Simulation summary

With LDA, we obtain for Cd$_4$ZnS$_4$Se (space group Cm, No. 8) (remark: doubtful: it includes the strain energy of another functional's geometry) an enthalpy of mixing ΔH$_{mix}$ from the Imm2 end members Cd$_5$S$_4$Se and Zn$_5$S$_4$Se of 9.658 meV per atom.